Within PBEsol with a finer k-mesh on r2SCAN+rVV10 geometries, a shorted capacitor of polar (Pca21) Hf0.5Zr0.5O2 (001) between Ti-ended TiN(111) electrodes (8 cation planes thick, ordered alloy, at +1% biaxial strain, rock-salt TiN strained to fit the film, abrupt single-domain model, polarization counted from cubic fluorite) (remark: the same calculation in HSE06 missed its lab check) is found to have a conduction-band offset from the electrode Fermi level (P away from the interface) of 0.66 eV, a conduction-band offset from the electrode Fermi level (P toward the interface) of 0.62 eV, a hole Schottky barrier height with polarization pointing away from the interface of 3.39 eV and a hole Schottky barrier height with polarization pointing toward the interface of 3.43 eV.